Computed values

According to HSE06, substitutional Sr on the Al site in wurtzite aluminum nitride (charge +1, spin 1, about Cs symmetry, nucleus: Al with 4 N at 1.85 to 1.90 Å, 1.9 Å from the atom with the most spin, mean of 4 alike) has a quadrupole coupling eQVzz/h of ²⁷Al of 6.55 MHz, a field-gradient asymmetry η of 0.81, a net spin on the atom (in its Voronoi cell) of -0.005 electrons, a net s spin on the atom (in its PAW sphere) of -0.003 electrons, a net p spin on the atom (in its PAW sphere) of -0.006 electrons and a net d spin on the atom (in its PAW sphere) of 0.003 electrons.